DFT results

We ran r2SCAN on the (111) surface plane of MnFe₂B₂ in Cmmm, orthorhombic and found that its surface energy per unit area is 2.45 J/m².
We ran r2SCAN on the (0001) surface plane of Hf₂Mn₃Si in P6₃/mmc, hexagonal and found that its surface energy per unit area is 2.45 J/m².
We ran r2SCAN on the (213̄0) surface plane of silver indium sulfide in P6₃mc, hexagonal and found that its surface energy per unit area is 0.37 J/m².
When the (101̄4) surface plane of MgTi₄Mn₂ in R3̄m, rhombohedral is calculated with r2SCAN, the surface energy per unit area is 1.69 J/m².
When the (110) surface plane of NbOBr₂F in Imm2, orthorhombic is calculated with r²SCAN+rVV10, the surface energy per unit area is 0.22 J/m².
When the (10-10) surface of LiZnP in P63/mmc is calculated with r2SCAN (remark: perhaps lowered by a distortion), the surface energy per unit area is 0.52 J/m².
When the (102) surface plane of Y₃AlH₄ in P4/mmm, tetragonal is calculated with r2SCAN, the surface energy per unit area is 1.10 J/m².
We ran r2SCAN on the (10-10) surface of Cs2PtHg in P-3m1 and found that its surface energy per unit area is 0.18 J/m².
We ran r2SCAN on the (102̄) surface plane of Nb₈Mn₁₂Be₃Al in P2/m, monoclinic and found that its surface energy per unit area is 2.49 J/m².
We ran r²SCAN+rVV10 on the (221) surface plane of TiMnRuAl in F4̄3m, cubic and found that its surface energy per unit area is 2.47 J/m².
When the (213̄1) surface plane of Y₂Mn₃Ga in R3̄m, rhombohedral is calculated with r2SCAN, the surface energy per unit area is 1.45 J/m².
When the (110) surface of Cs4Sb2IBr2Cl9 in I-4m2 is calculated with r2SCAN (remark: may be polar), the surface energy per unit area is 0.12 J/m².
We ran r²SCAN+rVV10 on the (101̄0) surface plane of CuSnCl₃ in R3̄c, rhombohedral and found that its surface energy per unit area is 0.22 J/m².
We ran PBEsol on the (101̄4) surface plane of La₂BeGeSiB in P6₃mc, hexagonal and found that its surface energy per unit area is 1.25 J/m².
When the (101) surface plane of CsCuHfS₃ in Pnma, orthorhombic is calculated with r2SCAN, the surface energy per unit area is 0.40 J/m².
We ran r²SCAN+U on the (100) surface plane of olivine manganese orthogermanate and found that its surface energy per unit area is 0.81 J/m².
We ran r²SCAN+U+rVV10 on the (110) surface of Cu3VO4 in I-42m (remark: perhaps lowered by a distortion) and found that its surface energy per unit area is 0.77 J/m².
We ran r2SCAN on the (01-12) surface of NaCuMnSe2 in P3m1 and found that its surface energy per unit area is 0.43 J/m².
When the (0001) surface of Li6Tc3N6HF2 in P63/mcm is calculated with r2SCAN, the surface energy per unit area is 0.04 J/m².
We ran r2SCAN on the (10-2) surface of LaO(OH) in P21/m and found that its surface energy per unit area is 0.56 J/m².
When the (101̄4) surface plane of NaCu₃Te₂ in R3m, rhombohedral is calculated with r²SCAN+rVV10, the surface energy per unit area is 0.43 J/m².
When the (102) surface plane of Y₃SiH₄ in P4/mmm, tetragonal is calculated with r2SCAN, the surface energy per unit area is 0.92 J/m².
When the (100) surface plane of Ag₂BeSiO₄ in I4̄, tetragonal is calculated with r2SCAN, the surface energy per unit area is 0.89 J/m².
When the (001) surface of Fe24AsS23 in P4mm is calculated with r2SCAN, the surface energy per unit area is 0.05 J/m².